Simulation summary

As3 Nb4 O16 P1 (#1); DFT (PBE) (remark: doubtful: it includes the strain energy of another functional's geometry); energy of mixing from AsNbO4 and PNbO4 in the Pna21 structure: -2.651 meV/atom
As1 Nb4 O16 P3 (#1); DFT (LDA) (remark: doubtful: it includes the strain energy of another functional's geometry); energy of mixing from AsNbO4 and PNbO4 in the Pna21 structure: -1.733 meV/atom